Calculated properties

compound, space group, experiment, method, lattice parameter a [Å]
rock-salt LaSb, Fm-3m, a = 6.47 Å (rock-salt), LDA, 6.401